DFT results

* orthorhombic ZrWO5 (zirconium tungsten oxide) in Pmn2_1, orthorhombic: MACE-MPA-0 (machine-learned potential) (remark: without LO-TO splitting) highest phonon wavenumber at q = 0 (without LO–TO splitting) 883 cm^-1
* NiAgIn in P3m1: CHGNet 0.3.0 (machine-learned potential) atomic volume 16.7 Å³/atom